Simulation summary

Within r²SCAN, an O atom (bonded to 3 In and 1 Zn at 2.06 to 2.23 Å) in a-InGaZnO4 at a low density of 5.53 g/cm³ (non-defective cell, melt-quench realization 4) (remark: such values missed their lab check; a learned potential made the glass) is found to have a NQCC C_Q for ¹⁷O of 4.04 MHz and an electric-field-gradient (EFG) asymmetry η of 0.50.